Relaxed structures from a DFT study of Ni on Pt's site at the 1/2⟨110⟩ 60° dislocation in Pt (Fm-3m)

They can include metastable forms and reference structures, such as a clean host or a free molecule. Learned potentials proposed many of the starting structures, and made any amorphous part.

The defect in the dipole's cell (NiPt629, net moment 1.5 μB), relaxed in PBEsol with the first 423 atoms held:
630
Lattice="42.2779 0 -0.6929 1.1936 27.1104 0.6847 0 0 8.3149" pbc="T T T"
Pt 40.86 10.074 -0.264
Pt 42.398 12.442 -0.335
Pt 39.259 14.587 -0.259
Pt 14.929 1.365 -0.198
Pt 39.349 7.726 -0.17
Pt 36.134 9.88 -0.16
Pt 37.696 12.225 -0.211
Pt 41.211 3.319 -0.053
Pt 37.839 5.403 -0.083
Pt 34.557 14.402 -0.139
Pt 34.724 0.798 -0.013
Pt 39.685 1.034 0.012
Pt 36.293 3.096 -0.031
Pt 32.961 19.008 -0.016
Pt 28.44 18.987 0.079
Pt 30.981 21.285 0.077
Pt 6.497 8.136 0.16
Pt 23.827 19.183 0.162
Pt 19.104 19.406 0.208
Pt 25.807 21.382 0.175
Pt 20.867 21.591 0.25
Pt 27.601 23.53 0.167
Pt 3.283 10.302 0.276
Pt 32.673 23.462 0.268
Pt 22.611 23.738 0.27
Pt 1.832 7.935 0.397
Pt 3.902 3.552 0.641
Pt 0.425 5.613 0.55
Pt 34.325 25.638 0.584
Pt 2.385 1.282 0.67
Pt 5.384 5.79 0.67
Pt 7.409 1.505 0.841
Pt 36.349 21.351 0.757
Pt 37.831 23.591 0.782
Pt 42.799 23.824 0.782
Pt 39.347 25.862 0.753
Pt 41.306 21.53 0.872
Pt 39.896 19.208 1.022
Pt 40.049 12.33 1.115
Pt 41.607 14.702 1.062
Pt 38.444 16.842 1.143
Pt 12.444 1.446 1.191
Pt 9.064 3.68 1.159
Pt 41.734 7.829 1.162
Pt 38.498 9.97 1.181
Pt 35.341 12.139 1.224
Pt 36.91 14.479 1.191
Pt 14.135 3.605 1.255
Pt 40.266 5.507 1.277
Pt 10.762 5.854 1.346
Pt 36.963 7.631 1.253
Pt 13.284 8.148 1.343
Pt 33.757 16.672 1.294
Pt 35.228 19.006 1.259
Pt 37.2 0.908 1.405
Pt 42.171 1.156 1.377
Pt 38.747 3.204 1.353
Pt 8.763 8.133 1.436
Pt 30.706 18.963 1.42
Pt 2.049 26.11 1.411
Pt 7.009 26.345 1.436
Pt 10.299 10.499 1.458
Pt 11.866 12.784 1.473
Pt 13.451 15.044 1.499
Pt 8.742 15.061 1.545
Pt 15.062 17.283 1.539
Pt 10.327 17.362 1.539
Pt 26.149 19.072 1.509
Pt 7.154 19.589 1.536
Pt 28.346 21.308 1.51
Pt 3.893 21.74 1.505
Pt 8.726 21.892 1.52
Pt 30.121 23.47 1.534
Pt 5.439 24.047 1.453
Pt 5.625 10.413 1.583
Pt 7.17 12.741 1.56
Pt 4.032 14.919 1.631
Pt 5.595 17.263 1.58
Pt 21.477 19.298 1.577
Pt 2.381 19.417 1.591
Pt 16.719 19.502 1.596
Pt 11.931 19.631 1.558
Pt 33.658 21.317 1.557
Pt 23.322 21.483 1.603
Pt 13.566 21.857 1.617
Pt 25.098 23.625 1.606
Pt 10.327 24.161 1.561
Pt 4.186 8.041 1.68
Pt 0.937 10.184 1.742
Pt 2.468 12.557 1.679
Pt 0.869 17.07 1.684
Pt 18.426 21.693 1.653
Pt 20.14 23.853 1.695
Pt 15.229 24.049 1.711
Pt 11.971 26.372 1.709
Pt 16.908 26.219 1.792
Pt 2.878 5.714 1.933
Pt 1.406 3.435 2.005
Pt 35.275 23.471 2.022
Pt 4.893 1.414 2.082
Pt 36.84 25.73 2.113
Pt 41.839 25.987 2.124
Pt 6.46 3.672 2.175
Pt 40.326 23.708 2.189
Pt 42.273 19.314 2.337
Pt 38.853 21.428 2.261
Pt 42.398 12.442 2.437
Pt 40.791 16.959 2.449
Pt 9.943 1.492 2.474
Pt 40.859 10.074 2.507
Pt 39.259 14.587 2.513
Pt 37.541 19.102 2.509
Pt 14.929 1.365 2.573
Pt 8.079 5.824 2.644
Pt 39.349 7.726 2.602
Pt 36.134 9.88 2.612
Pt 37.696 12.225 2.561
Pt 34.557 14.402 2.632
Pt 36.102 16.73 2.608
Pt 36.293 3.096 2.741
Pt 41.211 3.319 2.719
Pt 11.615 3.668 2.662
Pt 37.839 5.403 2.688
Pt 13.394 5.828 2.683
Pt 34.724 0.798 2.759
Pt 39.685 1.034 2.783
Pt 11.017 8.177 2.773
Pt 12.629 10.482 2.798
Pt 14.214 12.732 2.826
Pt 32.961 19.008 2.756
Pt 30.98 21.285 2.848
Pt 2.986 23.939 2.84
Pt 4.534 26.236 2.789
Pt 6.497 8.136 2.932
Pt 7.97 10.47 2.898
Pt 9.519 12.784 2.899
Pt 15.803 14.967 2.87
Pt 11.096 15.078 2.904
Pt 17.423 17.193 2.923
Pt 7.96 17.331 2.938
Pt 12.695 17.344 2.923
Pt 28.44 18.987 2.851
Pt 23.827 19.183 2.934
Pt 4.767 19.512 2.939
Pt 9.541 19.634 2.925
Pt 25.807 21.382 2.947
Pt 1.466 21.637 2.916
Pt 6.312 21.83 2.886
Pt 11.142 21.902 2.95
Pt 27.601 23.53 2.939
Pt 7.883 24.131 2.87
Pt 9.486 26.403 2.935
Pt 3.283 10.302 3.048
Pt 4.817 12.664 3.001
Pt 6.387 15.004 2.968
Pt 3.231 17.173 3.01
Pt 19.104 19.406 2.98
Pt 14.325 19.58 2.967
Pt 20.867 21.591 3.021
Pt 15.994 21.783 3.035
Pt 32.672 23.462 3.04
Pt 22.611 23.738 3.042
Pt 12.779 24.121 3.044
Pt 1.679 14.814 3.077
Pt 17.681 23.958 3.103
Pt 1.832 7.935 3.169
Pt 14.443 26.308 3.173
Pt 0.425 5.613 3.322
Pt 2.385 1.282 3.441
Pt 3.902 3.552 3.412
Pt 5.385 5.79 3.442
Pt 34.325 25.638 3.356
Pt 36.348 21.351 3.529
Pt 39.347 25.862 3.524
Pt 7.409 1.505 3.613
Pt 41.306 21.53 3.643
Pt 37.831 23.591 3.554
Pt 42.799 23.824 3.553
Pt 41.607 14.702 3.833
Pt 39.896 19.208 3.794
Pt 9.064 3.68 3.931
Pt 41.734 7.829 3.933
Pt 40.049 12.33 3.886
Pt 38.444 16.842 3.915
Pt 12.444 1.446 3.963
Pt 14.135 3.605 4.027
Pt 40.266 5.507 4.048
Pt 36.963 7.631 4.025
Pt 38.498 9.97 3.953
Pt 35.341 12.139 3.996
Pt 36.91 14.479 3.962
Pt 35.228 19.006 4.031
Pt 42.171 1.156 4.149
Pt 38.747 3.204 4.125
Pt 10.763 5.854 4.118
Pt 13.284 8.148 4.114
Pt 33.757 16.672 4.065
Pt 37.2 0.908 4.177
Pt 8.763 8.133 4.208
Pt 10.299 10.499 4.23
Pt 11.866 12.784 4.245
Pt 30.706 18.963 4.192
Pt 5.439 24.047 4.225
Pt 2.049 26.11 4.182
Pt 7.009 26.345 4.208
Pt 7.17 12.741 4.331
Pt 13.451 15.044 4.271
Pt 8.742 15.061 4.316
Pt 15.062 17.283 4.311
Pt 10.327 17.362 4.311
Pt 26.149 19.072 4.281
Pt 21.477 19.298 4.349
Pt 7.153 19.589 4.308
Pt 11.931 19.631 4.33
Pt 28.345 21.308 4.282
Pt 33.657 21.317 4.329
Pt 3.893 21.74 4.277
Pt 8.726 21.892 4.292
Pt 30.12 23.47 4.306
Pt 10.327 24.161 4.332
Pt 5.625 10.413 4.355
Pt 2.468 12.557 4.45
Pt 4.032 14.919 4.403
Pt 5.595 17.263 4.352
Pt 2.381 19.417 4.362
Pt 16.719 19.502 4.367
Pt 23.322 21.483 4.375
Pt 18.426 21.693 4.425
Pt 13.566 21.857 4.389
Pt 25.097 23.625 4.377
Pt 4.186 8.041 4.452
Pt 0.937 10.184 4.514
Pt 0.869 17.07 4.456
Pt 20.14 23.853 4.467
Pt 15.229 24.049 4.482
Pt 11.971 26.372 4.48
Pt 16.908 26.219 4.564
Pt 2.878 5.714 4.705
Pt 1.406 3.435 4.777
Pt 35.275 23.471 4.794
Pt 4.894 1.414 4.854
Pt 6.46 3.672 4.947
Pt 36.84 25.729 4.884
Pt 41.839 25.987 4.895
Pt 38.853 21.428 5.033
Pt 40.325 23.708 4.96
Pt 42.273 19.314 5.109
Pt 9.943 1.492 5.246
Pt 42.398 12.442 5.208
Pt 40.791 16.959 5.22
Pt 14.929 1.365 5.345
Pt 40.859 10.074 5.279
Pt 37.696 12.225 5.332
Pt 39.259 14.587 5.284
Pt 37.541 19.102 5.281
Pt 11.615 3.668 5.433
Pt 8.079 5.824 5.416
Pt 39.349 7.726 5.373
Pt 36.134 9.88 5.384
Pt 34.557 14.402 5.404
Pt 36.102 16.73 5.38
Pt 34.724 0.798 5.53
Pt 36.293 3.096 5.513
Pt 41.211 3.319 5.491
Pt 37.839 5.403 5.46
Pt 13.394 5.828 5.455
Pt 11.017 8.177 5.545
Pt 32.961 19.008 5.528
Pt 39.685 1.034 5.555
Pt 12.629 10.482 5.569
Pt 14.214 12.732 5.597
Pt 15.803 14.967 5.641
Pt 28.44 18.987 5.622
Pt 30.98 21.285 5.62
Pt 2.986 23.939 5.612
Pt 7.883 24.131 5.642
Pt 4.534 26.236 5.56
Pt 6.497 8.136 5.703
Pt 7.97 10.47 5.67
Pt 9.519 12.784 5.67
Pt 6.387 15.004 5.739
Pt 11.096 15.078 5.675
Pt 17.423 17.193 5.695
Pt 7.96 17.331 5.71
Pt 12.695 17.344 5.695
Pt 23.827 19.183 5.705
Pt 4.767 19.512 5.711
Pt 9.541 19.634 5.697
Pt 14.325 19.58 5.739
Pt 25.806 21.382 5.718
Pt 1.465 21.637 5.688
Pt 6.312 21.83 5.658
Pt 11.142 21.902 5.722
Pt 27.6 23.529 5.711
Pt 9.486 26.403 5.706
Pt 3.283 10.302 5.819
Pt 4.817 12.664 5.772
Pt 1.679 14.814 5.848
Pt 3.231 17.173 5.782
Pt 19.104 19.406 5.751
Pt 20.867 21.591 5.793
Pt 15.994 21.783 5.807
Pt 32.672 23.462 5.812
Pt 22.61 23.738 5.813
Pt 12.779 24.121 5.815
Pt 1.832 7.935 5.94
Pt 17.68 23.958 5.875
Pt 14.443 26.308 5.944
Pt 0.425 5.613 6.093
Pt 34.325 25.638 6.127
Pt 2.385 1.282 6.213
Pt 3.902 3.552 6.184
Pt 5.385 5.79 6.213
Pt 36.348 21.351 6.3
Pt 37.831 23.591 6.326
Pt 42.799 23.824 6.325
Pt 39.347 25.862 6.296
Pt 7.409 1.505 6.384
Pt 41.306 21.53 6.415
Pt 41.607 14.702 6.605
Pt 39.896 19.208 6.565
Pt 12.444 1.446 6.735
Pt 9.064 3.68 6.702
Pt 41.734 7.829 6.705
Pt 38.498 9.97 6.725
Pt 40.049 12.33 6.658
Pt 36.91 14.479 6.734
Pt 38.444 16.842 6.686
Pt 14.135 3.605 6.798
Pt 40.266 5.507 6.82
Pt 36.963 7.631 6.797
Pt 35.341 12.139 6.768
Pt 33.757 16.672 6.837
Pt 35.228 19.006 6.802
Pt 37.2 0.908 6.948
Pt 42.171 1.156 6.921
Pt 38.747 3.204 6.897
Pt 10.762 5.854 6.889
Pt 13.284 8.148 6.886
Pt 8.763 8.133 6.98
Pt 10.299 10.499 7.002
Pt 11.866 12.784 7.017
Pt 13.451 15.044 7.042
Pt 30.706 18.962 6.963
Pt 3.893 21.74 7.048
Pt 5.439 24.047 6.996
Pt 2.049 26.11 6.954
Pt 7.009 26.345 6.979
Pt 5.625 10.413 7.126
Pt 7.17 12.741 7.103
Pt 8.742 15.061 7.088
Pt 5.595 17.263 7.123
Pt 15.062 17.283 7.083
Pt 10.327 17.362 7.083
Pt 26.149 19.072 7.053
Pt 21.477 19.298 7.12
Pt 2.381 19.417 7.134
Pt 16.719 19.502 7.139
Pt 7.153 19.589 7.08
Pt 11.931 19.631 7.101
Pt 28.345 21.308 7.054
Pt 33.657 21.317 7.101
Pt 23.322 21.483 7.147
Pt 8.726 21.892 7.063
Pt 30.12 23.47 7.078
Pt 25.097 23.625 7.149
Pt 10.327 24.161 7.104
Pt 4.186 8.041 7.224
Pt 2.468 12.557 7.222
Pt 4.032 14.919 7.174
Pt 0.869 17.07 7.227
Pt 18.426 21.693 7.196
Pt 13.566 21.857 7.16
Pt 20.14 23.853 7.239
Pt 0.937 10.184 7.286
Pt 15.229 24.049 7.254
Pt 16.908 26.219 7.336
Pt 11.971 26.372 7.252
Pt 1.406 3.435 7.549
Pt 2.878 5.714 7.477
Pt 4.893 1.414 7.625
Pt 35.275 23.471 7.566
Pt 6.46 3.672 7.718
Pt 40.325 23.708 7.732
Pt 36.84 25.729 7.656
Pt 41.839 25.987 7.667
Pt 38.853 21.428 7.804
Pt 42.273 19.314 7.88
Pt 9.943 1.492 8.018
Pt 40.791 16.959 7.992
Pt 37.541 19.102 8.053
Pt 11.615 3.668 8.205
Pt 8.079 5.824 8.187
Pt 13.393 5.828 8.227
Pt 36.102 16.73 8.152
Pt 11.017 8.177 8.317
Pt 12.629 10.482 8.341
Pt 4.533 26.236 8.332
Pt 7.97 10.47 8.442
Pt 14.214 12.732 8.369
Pt 9.519 12.784 8.442
Pt 15.803 14.967 8.413
Pt 11.096 15.078 8.447
Pt 6.312 21.83 8.429
Pt 2.986 23.939 8.384
Pt 7.883 24.131 8.414
Pt 4.817 12.664 8.544
Pt 6.387 15.004 8.511
Pt 17.423 17.193 8.467
Pt 7.96 17.331 8.482
Pt 12.695 17.344 8.467
Pt 4.767 19.512 8.483
Pt 9.541 19.634 8.468
Pt 14.325 19.58 8.511
Pt 1.465 21.637 8.46
Pt 11.142 21.902 8.493
Pt 9.485 26.403 8.478
Pt 1.679 14.814 8.62
Pt 3.231 17.173 8.554
Pt 15.994 21.783 8.578
Pt 17.68 23.958 8.647
Pt 12.779 24.121 8.587
Pt 14.443 26.308 8.716
Pt 24.828 0.918 -0.368
Pt 29.758 0.771 -0.285
Pt 19.89 1.142 -0.293
Pt 26.5 3.093 -0.286
Pt 28.149 5.293 -0.189
Pt 23.31 5.447 -0.227
Pt 31.4 2.983 -0.138
Pt 33 5.251 -0.096
Pt 29.79 7.509 -0.134
Pt 25.009 7.635 -0.136
Pt 34.574 7.553 -0.114
Pt 26.664 9.848 -0.118
Pt 31.397 9.776 -0.116
Pt 28.276 12.089 -0.078
Pt 32.985 12.079 -0.123
Pt 29.86 14.352 -0.052
Pt 23.581 12.261 -0.048
Pt 25.169 14.488 0.01
Pt 31.427 16.64 -0.038
Pt 20.492 14.737 0.06
Pt 26.767 16.723 0.053
Pt 22.112 16.961 0.12
Pt 29.289 25.693 0.231
Pt 24.327 25.876 0.279
Pt 19.377 26.113 0.375
Pt 27.288 0.832 1.024
Pt 22.364 1.026 1.047
Pt 17.411 1.26 1.143
Pt 24.058 3.189 1.096
Pt 28.945 3.023 1.151
Pt 19.131 3.398 1.152
Pt 30.581 5.241 1.244
Pt 25.726 5.385 1.18
Pt 20.885 5.549 1.176
Pt 15.934 5.752 1.247
Pt 27.364 7.559 1.245
Pt 22.659 7.725 1.229
Pt 32.245 0.741 1.261
Pt 33.846 3.012 1.325
Pt 35.417 5.312 1.308
Pt 32.183 7.507 1.271
Pt 17.906 7.949 1.26
Pt 29.022 9.787 1.272
Pt 33.766 9.81 1.255
Pt 24.315 9.896 1.284
Pt 19.622 10.166 1.298
Pt 25.923 12.143 1.323
Pt 30.63 12.058 1.289
Pt 32.208 14.355 1.293
Pt 14.96 10.407 1.368
Pt 21.241 12.386 1.356
Pt 16.56 12.636 1.41
Pt 27.51 14.394 1.367
Pt 22.831 14.607 1.423
Pt 29.095 16.653 1.395
Pt 18.151 14.86 1.466
Pt 24.441 16.833 1.476
Pt 19.773 17.083 1.526
Pt 26.805 25.772 1.621
Pt 31.79 25.65 1.722
Pt 21.851 25.994 1.715
Pt 24.828 0.924 2.404
Pt 29.758 0.77 2.486
Pt 19.89 1.142 2.478
Pt 26.497 3.104 2.487
Pt 21.601 3.284 2.5
Pt 23.338 5.473 2.544
Pt 31.399 2.983 2.634
Pt 16.642 3.509 2.587
Pt 28.157 5.285 2.579
Pt 18.425 5.652 2.59
Pt 29.782 7.507 2.636
Ni 25.013 7.631 2.598
Pt 20.27 7.836 2.615
Pt 32.984 12.079 2.648
Pt 33.001 5.25 2.675
Pt 34.574 7.553 2.658
Pt 15.579 8.061 2.684
Pt 26.644 9.813 2.651
Pt 31.394 9.774 2.655
Pt 21.96 10.043 2.663
Pt 17.289 10.293 2.715
Pt 28.275 12.085 2.693
Pt 23.582 12.251 2.722
Pt 29.86 14.351 2.719
Pt 31.426 16.64 2.734
Pt 18.902 12.515 2.768
Pt 25.169 14.481 2.78
Pt 20.492 14.737 2.832
Pt 26.766 16.721 2.824
Pt 22.112 16.96 2.891
Pt 29.29 25.693 3.003
Pt 24.327 25.877 3.05
Pt 19.377 26.114 3.147
Pt 27.288 0.834 3.793
Pt 22.364 1.025 3.819
Pt 17.411 1.26 3.915
Pt 28.947 3.023 3.925
Pt 24.056 3.19 3.865
Pt 19.13 3.397 3.923
Pt 25.724 5.39 3.915
Pt 20.886 5.548 3.942
Pt 32.245 0.741 4.032
Pt 30.582 5.241 4.018
Pt 15.933 5.752 4.018
Pt 32.184 7.507 4.04
Pt 27.37 7.557 3.981
Pt 22.666 7.725 3.963
Pt 17.906 7.948 4.029
Pt 29.021 9.786 4.039
Pt 33.766 9.81 4.027
Pt 24.316 9.906 4.02
Pt 33.846 3.012 4.096
Pt 35.417 5.313 4.08
Pt 19.622 10.166 4.072
Pt 14.96 10.407 4.14
Pt 25.924 12.148 4.09
Pt 30.629 12.057 4.06
Pt 21.242 12.386 4.129
Pt 27.511 14.396 4.137
Pt 32.208 14.356 4.065
Pt 16.56 12.636 4.181
Pt 22.831 14.608 4.192
Pt 18.151 14.86 4.238
Pt 29.095 16.653 4.166
Pt 24.441 16.834 4.247
Pt 19.773 17.083 4.298
Pt 26.805 25.772 4.392
Pt 31.79 25.65 4.494
Pt 21.85 25.994 4.487
Pt 24.827 0.92 5.174
Pt 19.889 1.142 5.25
Pt 29.758 0.771 5.258
Pt 26.5 3.097 5.258
Pt 21.598 3.283 5.272
Pt 28.149 5.294 5.347
Pt 23.31 5.445 5.314
Pt 25.014 7.632 5.329
Pt 31.4 2.983 5.406
Pt 16.64 3.509 5.359
Pt 33.001 5.251 5.447
Pt 18.419 5.651 5.361
Pt 29.792 7.509 5.41
Pt 34.574 7.553 5.43
Pt 20.261 7.834 5.386
Pt 26.664 9.848 5.422
Pt 31.398 9.776 5.425
Pt 21.968 10.038 5.43
Pt 32.985 12.079 5.419
Pt 15.579 8.06 5.456
Pt 17.29 10.293 5.487
Pt 28.276 12.089 5.464
Pt 23.58 12.263 5.494
Pt 18.902 12.516 5.54
Pt 29.86 14.352 5.49
Pt 31.427 16.64 5.505
Pt 25.169 14.49 5.552
Pt 20.493 14.737 5.603
Pt 26.767 16.724 5.595
Pt 22.112 16.96 5.663
Pt 29.289 25.693 5.775
Pt 24.327 25.876 5.822
Pt 19.376 26.112 5.918
Pt 27.289 0.831 6.565
Pt 22.362 1.024 6.591
Pt 24.056 3.18 6.638
Pt 17.41 1.26 6.687
Pt 28.946 3.027 6.695
Pt 19.127 3.396 6.695
Pt 25.728 5.368 6.707
Pt 20.871 5.546 6.717
Pt 32.245 0.74 6.804
Pt 30.58 5.241 6.789
Pt 15.93 5.751 6.789
Pt 32.186 7.507 6.814
Pt 27.388 7.562 6.771
Pt 22.642 7.724 6.755
Pt 17.904 7.948 6.802
Pt 29.031 9.791 6.813
Pt 33.767 9.811 6.799
Pt 24.313 9.927 6.808
Pt 19.624 10.167 6.842
Pt 30.63 12.059 6.832
Pt 32.208 14.356 6.836
Pt 33.846 3.012 6.868
Pt 35.417 5.312 6.852
Pt 14.96 10.407 6.911
Pt 25.923 12.162 6.864
Pt 21.242 12.385 6.901
Pt 27.512 14.4 6.91
Pt 29.096 16.653 6.938
Pt 16.56 12.636 6.953
Pt 22.83 14.611 6.966
Pt 18.151 14.86 7.01
Pt 24.441 16.836 7.019
Pt 19.773 17.083 7.069
Pt 26.805 25.77 7.163
Pt 31.79 25.65 7.265
Pt 21.85 25.994 7.258
Pt 21.599 3.283 8.044
Pt 16.64 3.509 8.131
Pt 18.418 5.651 8.134
Pt 20.26 7.834 8.157
Pt 15.579 8.06 8.226
Pt 21.968 10.037 8.209
Pt 17.29 10.293 8.258
Pt 18.902 12.515 8.311

The defect in the perfect supercell (NiPt242, net moment 1.5 μB), relaxed in PBEsol with the first 39 atoms held:
243
Lattice="21.6026 0 1.3858 12.0015 20.3671 1.3858 0 0 8.3149" pbc="T T T"
Pt 7.201 6.789 1.386
Pt 8.801 9.052 1.386
Pt 8.001 4.526 2.772
Pt 9.601 6.789 2.772
Pt 6.401 9.052 2.772
Pt 11.201 9.052 2.772
Pt 17.602 11.315 2.772
Pt 22.403 11.315 2.772
Pt 19.202 13.578 2.772
Pt 20.803 15.841 2.772
Pt 7.201 6.789 4.157
Pt 8.801 9.052 4.157
Pt 20.002 11.315 4.157
Pt 24.803 11.315 4.157
Pt 21.603 13.578 4.157
Pt 8.001 4.526 5.543
Pt 9.601 6.789 5.543
Pt 6.401 9.052 5.543
Pt 11.201 9.052 5.543
Pt 17.602 11.315 5.543
Pt 22.403 11.315 5.543
Pt 19.202 13.578 5.543
Pt 20.803 15.841 5.543
Pt 7.201 6.789 6.929
Pt 8.801 9.052 6.929
Pt 20.002 11.315 6.929
Pt 24.803 11.315 6.929
Pt 21.603 13.578 6.929
Pt 8.001 4.526 8.315
Pt 9.601 6.789 8.315
Pt 6.401 9.052 8.315
Pt 11.201 9.052 8.315
Pt 17.602 11.315 8.315
Pt 22.403 11.315 8.315
Pt 19.202 13.578 8.315
Pt 20.803 15.841 8.315
Pt 20.002 11.315 9.701
Pt 24.803 11.315 9.701
Pt 21.603 13.578 9.701
Pt 2.394 -0.001 1.375
Pt 7.202 0 1.382
Pt 12.008 0.001 1.379
Pt 16.84 0 1.357
Pt 18.416 2.227 1.356
Pt 3.997 2.26 1.379
Pt 8.802 2.263 1.383
Pt 13.609 2.26 1.38
Pt 5.599 4.524 1.384
Pt 10.403 4.526 1.384
Pt 15.207 4.521 1.38
Pt 12.003 6.788 1.384
Pt 16.804 6.784 1.38
Pt 13.602 9.052 1.384
Pt 10.401 11.318 1.383
Pt 15.202 11.314 1.383
Pt 12 13.583 1.377
Pt 13.598 15.845 1.376
Pt 19.203 -0.001 2.718
Pt 31.993 18.139 2.739
Pt 4.8 -0.001 2.765
Pt 9.604 0 2.768
Pt 14.411 0 2.764
Pt 1.598 2.259 2.763
Pt 6.401 2.263 2.768
Pt 11.206 2.262 2.768
Pt 16.018 2.253 2.759
Pt 20.8 2.258 2.759
Pt 3.199 4.524 2.768
Pt 12.806 4.523 2.768
Pt 17.606 4.518 2.764
Pt 22.401 4.522 2.765
Pt 4.8 6.787 2.771
Pt 14.404 6.786 2.768
Pt 19.203 6.783 2.766
Pt 24.002 6.787 2.769
Pt 20.802 9.05 2.77
Pt 16.003 9.05 2.769
Pt 25.603 9.051 2.772
Pt 8.002 11.317 2.77
Pt 12.801 11.316 2.768
Pt 27.204 11.316 2.771
Pt 9.602 13.583 2.765
Pt 14.4 13.58 2.765
Pt 24.004 13.58 2.771
Pt 28.806 13.583 2.767
Pt 11.199 15.848 2.76
Pt 15.999 15.843 2.765
Pt 25.608 15.845 2.767
Pt 30.406 15.858 2.759
Pt 12.788 18.114 2.754
Pt 17.601 18.105 2.766
Pt 22.407 18.105 2.768
Pt 27.22 18.111 2.761
Pt 2.394 -0.001 4.147
Pt 21.588 0.003 4.143
Pt 18.413 2.249 4.146
Pt 20.002 4.521 4.149
Pt 13.597 15.848 4.147
Pt 15.195 18.106 4.147
Pt 29.608 18.108 4.144
Pt 7.2 0 4.153
Pt 12.005 0 4.152
Pt 3.997 2.26 4.153
Pt 8.802 2.263 4.155
Pt 13.611 2.26 4.151
Pt 5.599 4.524 4.156
Pt 10.403 4.525 4.156
Pt 15.208 4.519 4.151
Pt 12.003 6.787 4.156
Pt 16.803 6.786 4.153
Pt 21.602 6.786 4.154
Pt 13.602 9.051 4.155
Pt 18.403 9.051 4.155
Pt 23.202 9.051 4.157
Pt 10.4 11.316 4.155
Pt 15.201 11.315 4.155
Pt 12.001 13.58 4.151
Pt 16.8 13.579 4.154
Pt 26.405 13.58 4.155
Pt 18.401 15.842 4.154
Pt 23.205 15.843 4.156
Pt 28.006 15.844 4.15
Pt 20.003 18.104 4.154
Pt 24.809 18.107 4.152
Pt 4.796 -0.001 5.538
Pt 9.603 0 5.54
Pt 14.411 0 5.535
Pt 1.586 2.255 5.537
Pt 6.398 2.261 5.54
Pt 11.204 2.262 5.54
Pt 16.018 2.252 5.537
Pt 20.801 2.259 5.533
Pt 3.197 4.521 5.54
Pt 12.805 4.524 5.539
Pt 17.606 4.518 5.535
Pt 22.401 4.522 5.538
Pt 4.8 6.787 5.542
Pt 14.404 6.786 5.54
Pt 19.202 6.783 5.54
Pt 24.002 6.787 5.542
Pt 16.003 9.05 5.54
Pt 20.802 9.05 5.542
Pt 25.603 9.051 5.543
Pt 8.001 11.317 5.542
Pt 12.801 11.316 5.539
Pt 27.203 11.316 5.542
Pt 9.601 13.583 5.538
Pt 14.4 13.58 5.537
Pt 24.004 13.579 5.543
Pt 28.805 13.58 5.539
Pt 11.199 15.848 5.532
Pt 15.999 15.843 5.536
Pt 25.605 15.843 5.54
Pt 30.406 15.845 5.534
Pt 12.788 18.114 5.532
Pt 17.6 18.105 5.538
Pt 22.405 18.104 5.54
Pt 27.208 18.107 5.535
Pt 31.996 18.118 5.528
Pt 28.821 20.363 5.532
Pt 19.204 0 5.567
Pt 7.201 -0.001 6.925
Pt 12.008 0.001 6.925
Pt 16.843 0 6.936
Pt 21.567 0 6.933
Pt 18.416 2.227 6.935
Pt 3.992 2.258 6.923
Pt 8.801 2.263 6.927
Pt 13.608 2.26 6.922
Pt 5.598 4.523 6.927
Pt 10.403 4.525 6.927
Pt 15.207 4.521 6.921
Pt 20.001 4.509 6.924
Pt 12.003 6.788 6.927
Pt 16.804 6.783 6.926
Pt 21.6 6.784 6.926
Pt 18.402 9.048 6.928
Pt 13.602 9.052 6.927
Pt 23.201 9.051 6.928
Pt 10.401 11.318 6.927
Pt 15.202 11.314 6.926
Pt 12 13.583 6.923
Pt 16.8 13.579 6.926
Pt 26.405 13.58 6.927
Pt 13.597 15.845 6.918
Pt 18.401 15.841 6.926
Pt 23.205 15.843 6.928
Pt 28.006 15.845 6.923
Pt 15.197 18.107 6.918
Pt 20.003 18.104 6.926
Pt 24.809 18.106 6.925
Pt 29.608 18.108 6.918
Pt 4.796 -0.001 8.307
Pt 9.604 0 8.311
Pt 14.421 0.002 8.306
Ni 19.204 0 8.302
Pt 20.777 2.226 8.304
Pt 1.586 2.254 8.304
Pt 6.399 2.261 8.311
Pt 11.204 2.263 8.311
Pt 16.009 2.258 8.305
Pt 3.197 4.521 8.31
Pt 12.806 4.523 8.311
Pt 17.607 4.508 8.307
Pt 22.4 4.52 8.309
Pt 4.8 6.787 8.314
Pt 14.404 6.787 8.311
Pt 19.203 6.778 8.31
Pt 24.002 6.787 8.313
Pt 16.002 9.05 8.312
Pt 20.802 9.049 8.313
Pt 25.602 9.05 8.315
Pt 8.002 11.318 8.313
Pt 12.801 11.316 8.311
Pt 27.203 11.315 8.314
Pt 9.601 13.589 8.309
Pt 14.4 13.58 8.309
Pt 24.004 13.58 8.314
Pt 28.806 13.583 8.311
Pt 15.999 15.843 8.308
Pt 25.608 15.845 8.312
Pt 11.198 15.858 8.303
Pt 30.406 15.858 8.307
Pt 12.796 18.108 8.301
Pt 17.601 18.104 8.309
Pt 22.407 18.105 8.312
Pt 27.22 18.112 8.309
Pt 31.993 18.14 8.318
Pt 14.385 20.365 8.304
Pt 21.565 -0.001 9.669
Pt 20.001 4.509 9.691
Pt 21.601 6.784 9.697
Pt 18.402 9.049 9.698
Pt 23.202 9.051 9.7
Pt 16.801 13.579 9.698
Pt 26.405 13.579 9.698
Pt 18.401 15.842 9.698
Pt 23.206 15.844 9.699
Pt 28.008 15.847 9.694
Pt 15.198 18.106 9.691
Pt 20.005 18.104 9.698
Pt 24.814 18.109 9.696
Pt 29.631 18.141 9.688
